## cubic Cr4MnCdS8 in F-43m, #216
DFT-r2SCAN results
volume per atom: 18.9 Å3/atom

## SrLaTa2O3N3 in P1
DFT-r2SCAN results
volume per atom: 13.2 Å3/atom